When Cu₄Pt (No. 12) is calculated with DFT (r2SCAN), the dimensionless electron–phonon coupling λ_el-ph is 0.117 and the electron mean free path at 300 K is 32.30 nm. When HfZrB₄ (No. 71) is calculated with DFT (r2SCAN), the dimensionless electron–phonon coupling λ_el-ph is 0.130 and the electron mean free path at 300 K is 46.21 nm. When Zr6CuGa (Pm-3) is calculated with DFT (r2SCAN), the dimensionless electron–phonon coupling λ_el-ph is 0.881 and the electron mean free path at 300 K is 3.781 nm. When MgYPdAg (F-43m) is calculated with DFT (r2SCAN), the dimensionless electron–phonon coupling λ_el-ph is 0.796 and the electron mean free path at 300 K is 4.422 nm. When CaZn₂In (No. 225) is calculated with DFT (r2SCAN), the dimensionless electron–phonon coupling λ_el-ph is 0.392 and the electron mean free path at 300 K is 12.83 nm. We ran DFT (r2SCAN) on La₂AlSi₂ (No. 71) and found that its dimensionless electron–phonon coupling λ_el-ph is 0.686 and its electron mean free path at 300 K is 3.801 nm. We ran DFT (PBEsol) on MoRu (Pmmn) and found that its dimensionless electron–phonon coupling λ_el-ph is 0.976 and its electron mean free path at 300 K is 3.196 nm. We ran DFT (r2SCAN) on Ti2AgAl3 (Cmmm) and found that its dimensionless electron–phonon coupling λ_el-ph is 0.185 and its electron mean free path at 300 K is 11.20 nm. When Ag₃In (No. 25) is calculated with DFT (r2SCAN) (remark: doubtful: the cells may differ in a second way, such as a distortion that only some of them made, so their differences needn't come from the stated change), the dimensionless electron–phonon coupling λ_el-ph is 0.316 and the electron mean free path at 300 K is 18.38 nm. When Ag3Cu (Pmm2) is calculated with DFT (r2SCAN), the dimensionless electron–phonon coupling λ_el-ph is 0.227 and the electron mean free path at 300 K is 27.57 nm. When AgCuSb (No. 216) is calculated with DFT (r2SCAN), the dimensionless electron–phonon coupling λ_el-ph is 0.351 and the electron mean free path at 300 K is 12.31 nm. When Zr₂AlSi₂ (No. 71) is calculated with DFT (r2SCAN), the dimensionless electron–phonon coupling λ_el-ph is 0.377 and the electron mean free path at 300 K is 7.593 nm. We ran DFT (r2SCAN) on Hf₃NbN₄ (No. 25) (remark: doubtful) and found that its dimensionless electron–phonon coupling λ_el-ph is 1.224 and its electron mean free path at 300 K is 1.488 nm. We ran DFT (PBEsol) on infinite-layer SrCuO2 (P4/mmm) (+3.6% uniaxial strain along [110], other dimensions held) and found that its dimensionless electron–phonon coupling λ_el-ph is 0.176 and its electron mean free path at 300 K is 14.75 nm. We ran DFT (r2SCAN) on TiCu₅ (No. 216) and found that its dimensionless electron–phonon coupling λ_el-ph is 0.881 and its electron mean free path at 300 K is 1.698 nm. When Pt₂PdGe (No. 69) (cell parameters taken from Pt₂NiGe) is calculated with DFT (PBEsol) (remark: doubtful), the dimensionless electron–phonon coupling λ_el-ph is 0.095 and the electron mean free path at 300 K is 15.63 nm. We ran DFT (r2SCAN) on SrBa (No. 221) and found that its dimensionless electron–phonon coupling λ_el-ph is 0.220 and its electron mean free path at 300 K is 10.88 nm. When delta-YH₂ is calculated with DFT (PBEsol), the dimensionless electron–phonon coupling λ_el-ph is 0.236 and the electron mean free path at 300 K is 11.68 nm. We ran DFT (PBEsol) on TaNbCN (No. 25) (cell parameters taken from TaWCN) and found that its dimensionless electron–phonon coupling λ_el-ph is 0.383 and its electron mean free path at 300 K is 6.368 nm. We ran DFT (r2SCAN) on V₂CSi (No. 31) and found that its dimensionless electron–phonon coupling λ_el-ph is 0.341 and its electron mean free path at 300 K is 4.580 nm. When Ti₃WAl₄ (No. 12) is calculated with DFT (r2SCAN), the dimensionless electron–phonon coupling λ_el-ph is 0.423 and the electron mean free path at 300 K is 5.663 nm. We ran DFT (r2SCAN) on ZrNbTi₂Si₄ (No. 6) and found that its dimensionless electron–phonon coupling λ_el-ph is 0.365 and its electron mean free path at 300 K is 5.949 nm. When LaZnGa (No. 46) is calculated with DFT (r2SCAN), the dimensionless electron–phonon coupling λ_el-ph is 0.318 and the electron mean free path at 300 K is 6.768 nm. When HfGe₂ (No. 70) (cell parameters taken from TiGe₂) is calculated with DFT (PBEsol), the dimensionless electron–phonon coupling λ_el-ph is 0.294 and the electron mean free path at 300 K is 14.73 nm. We ran DFT (PBEsol) on Ta₂ZrC₃ (No. 71) and found that its dimensionless electron–phonon coupling λ_el-ph is 0.592 and its electron mean free path at 300 K is 5.956 nm. We ran DFT (r2SCAN) on NbTiGe₂ (No. 10) (cell parameters taken from HfTiGe₂) and found that its dimensionless electron–phonon coupling λ_el-ph is 0.870 and its electron mean free path at 300 K is 3.054 nm. When ZrNbRu₂ (No. 225) is calculated with DFT (r2SCAN) (remark: doubtful: two programs disagree under PBEsol), the dimensionless electron–phonon coupling λ_el-ph is 0.776. When HfZr3C2N2 (Pmmm) (on the lattice of HfTi3C2N2) is calculated with DFT (PBEsol), the dimensionless electron–phonon coupling λ_el-ph is 0.370 and the electron mean free path at 300 K is 15.29 nm. We ran DFT (r2SCAN) on SrAgZn₂In (No. 44) and found that its dimensionless electron–phonon coupling λ_el-ph is 0.567 and its electron mean free path at 300 K is 6.701 nm. We ran DFT (r2SCAN) on Ge3C (P3m1) (-0.8% biaxial strain in the (10-10) plane) and found that its dimensionless electron–phonon coupling λ_el-ph is 0.293 and its electron mean free path at 300 K is 8.721 nm. When Ru₂NiAl₃ (No. 65) is calculated with DFT (r2SCAN), the dimensionless electron–phonon coupling λ_el-ph is 0.116 and the electron mean free path at 300 K is 31.45 nm. When Ca₂Pd₂Mg (No. 71) is calculated with DFT (r2SCAN), the dimensionless electron–phonon coupling λ_el-ph is 0.169 and the electron mean free path at 300 K is 20.71 nm.